Q: What does SOGGA give for a neutral Ti-on-Zn antisite in TiRh5Zn2 (I4/mmm) (32-atom cell, from the pure elements) (remark: doubtful: it includes the strain energy of another functional's geometry)?
A: The formation enthalpy is -1.17 eV.

Q: What does DFT (LDA) give for a (001) film of Ti2Nb (about 13 Å thick)?
A: The electron work function is 3.64 eV.